{"formula": "AgPa3N4S2", "sg": "P-3m1, #164", "xc": "HSE06", "electronic contribution to the dielectric constant": 8.59, "frequency of the softest optical mode at the Brillouin-zone center [cm^-1]": 38, "highest zone-centre vibrational frequency including the LO shift [cm^-1]": 721}
{"formula": "CuAuAs2Te2", "sg": "P21/c", "xc": "r²SCAN+rVV10", "cell volume per atom [Å^3/atom]": 24}
{"formula": "Cu6AlTa7O22", "sg": "R-3, #148", "case": "temperature: 300", "xc": "Boltzmann equation in the hybrid HSE06", "mean relative phonon linewidth at room temperature (HSE06) [%]": 9.5}
{"formula": "CaCo2MnO6", "sg": "Cm, #8", "xc": "r2SCAN", "remark": "the magnetic order is undecided", "net magnetic moment μ [μB/atom]": 0.3}
{"formula": "RbTe2O6", "sg": "C2/m, #12", "xc": "r2SCAN", "bulk modulus B0 [GPa]": 95}
{"formula": "Tm5Mg2S8", "sg": "Immm, #71", "xc": "r2SCAN", "cell volume per atom [Å^3/atom]": 21}
{"formula": "Cs2(NO3)Cl", "sg": "Pnma, #62", "case": "(110) slab", "xc": "r²SCAN+rVV10", "remark": "perhaps lowered by a distortion", "surface energy per unit area [J/m^2]": 0.3}
{"formula": "V3N2", "sg": "R-3c, #167", "xc": "r2SCAN", "net magnetic moment μ [μB/atom]": 0.0}
{"formula": "TiVO3", "sg": "R3c, #161", "xc": "r²SCAN, Reuss's bound at 300 K", "r2SCAN Reuss-averaged bulk modulus at room temperature [GPa]": 204.3}
{"formula": "CsSnBi", "sg": "P63mc, #186", "case": "(21-30) slab", "xc": "r2SCAN", "surface energy per unit area [J/m^2]": 0.3}
{"formula": "TaIrSi", "sg": "F-43m, #216", "case": "temperature: 300", "xc": "r2SCAN", "κph ∥ c (300 K, BTE, r2SCAN) [W/m-K]": 49.43}
{"formula": "V3Mn15Fe3Si7", "sg": "R3, #146", "xc": "r2SCAN", "bulk modulus B0 [GPa]": 198}
{"formula": "Fe3Ge2O8", "sg": "Pnnm, #58", "xc": "r²SCAN+U", "formation enthalpy [eV per atom]": -1.7}
{"formula": "TlTaO3", "sg": "P21/c", "xc": "r2SCAN", "calculated lowest direct bandgap [eV]": 3.31}
{"formula": "ilmenite-type ZnMnO3", "case": "temperature: 300", "xc": "Boltzmann equation in r²SCAN+U", "r2SCAN+U BTE mode-averaged phonon linewidth normalized by frequency at room temperature [%]": 1.40, "coherence fraction κC/κL at room temperature (r2SCAN+U, BTE) [%]": 3.00}
{"formula": "MoTeO6", "sg": "R-3, #148", "xc": "HSE06, of the electrons alone, at long wavelengths", "refraction index": 2.316, "linear birefringence": 0.042}